Formula & Symmetry & Case & Theory & Remark & Result \\
\hline
zircon-type lutetium orthovanadate & I4₁/amd & Ru_{V} defect, 1/6 substitution & GGA-PBEsol & - & substitutional energy 7.34 eV \\
Sn₃Ni₅ & Cmmm & - & HSE & - & density of electronic states g(E) within roughly 0.4 eV on either side of the Fermi level 0.338 states/eV per atom \\
In₆NSb₂PAs₂ & Cm & - & r²SCAN & - & density 5.685 g/cc; average nearest-neighbor distance ⟨d_NN⟩ 2.508 Å; a-axis length 15.95 Å; lattice constant b 4.242 Å; unit-cell edge length c 10.12 Å; conventional unit cell angle β 105.8 degrees \\
BaAg3Sb2 & P-1 & neutral Sb vacancy (5-fold site), 24-atom cell, from the pure elements & MACE-MPA-0 (machine-learned potential) & - & defect formation enthalpy ΔH_f 1.07 eV \\
(11-20)-oriented AlNbTiN surface & P-6m2 & slab thickness = 4.5 Å & r²SCAN & - & workfunction 3.64 eV \\
Zn₅NiSc₆ & Cmmm & - & GGA-PBEsol & - & density of electronic states g(E) within roughly 0.4 eV on either side of the Fermi level 0.810 states/eV per atom \\
MgZn5SSe5 & Pm & - & HSE & - & formation energy per atom -0.97 eV/atom \\
Ta3Mo & Imma & (001) surface, 9.2 Å film & HSE & - & calculated band-gap energy 0.00 eV \\
PdSe (palladium(II) selenide) & P4₂/mmc & As_{Se} defect, dopant: As, 12.5% & AM05 & - & density of electronic states g(E) within roughly 0.4 eV on either side of the Fermi level 0.590 states/eV per atom \\
Y3AuAl3Ge2 & P-62m & (10-10) surface, 18.1 Å film & HSE & doubtful: it includes the strain energy of another functional's geometry & surface formation energy 1.01 J/m^2 \\
VNiSi & Pnma & - & rev-vdW-DF2 & - & density of electronic states g(E) within roughly 0.4 eV on either side of the Fermi level 0.797 states/eV per atom \\
Pd₂Ge & P31m & Au_{Pd} defect (11-fold site), 1/18 substitution & r2SCAN+D3(BJ)-ATM & - & density of electronic states g(E) within roughly 0.4 eV on either side of the Fermi level 0.188 states/eV per atom \\